First-principles data

Within r²SCAN+rVV10, an O atom (in a molecule with no bond to the surface; bonded to H and C; accepting an H bond from N, donating an H bond to N) of intact adsorbed EtCOOH on β-Si3N4(0001) (6.0 NH2/nm², 6.0 NH/nm²) (coverage 0.67 per nm²) is found to have a bonded O–H distance of 1.05 Å, a bonded O–C distance of 1.32 Å, a d(H···A) of the H-bond accepted from N of 2.29 Å, a H-bond distance between its own H and the accepting N atom of 1.57 Å and a height above the topmost non-hydrogen atom of the adsorbate-free surface of 1.9 Å.